Computed values

melt-quenched amorphous InGaZnO₄ (quench rate 3 K/ps), Zn atom (bonded to 5 O; 2.92 Å from the defect) at an O vacancy holding one H (charge -1; as H on metal; the missing O was bonded to 2 In, 1 Ga and 1 Zn; nearest metals In at 1.3 Å, In at 2.1 Å, Ga at 2.3 Å, Zn at 2.7 Å and Ga at 3.4 Å)
functional: r²SCAN
remark: such values missed their lab check; a learned potential made the glass; metals trap two of the electrons, and in HSE06 such forms are almost never as stable as charge +1
quadrupole coupling C_Q of ⁶⁷Zn: -26.2 MHz
field-gradient asymmetry η: 0.57